PET-MAD-S 1.6 (machine-learned potential) run on tetragonal BiAgCs₂I₄Br₂ in I4/mmm finished: ω_max(Γ) of the simulation cell = 147.0 1/cm